| compound | method | shortest C–Ir bond length between adsorbate and surface [angstrom] | longest C–C bond in the adsorbed species [angstrom] | longest C-H bond length in the adsorbate [angstrom] |
|---|---|---|---|---|
| CHCCCHCHC/Ir(211) adsorption system | rev-vdW-DF2 | 1.97 | 1.44 | 1.10 |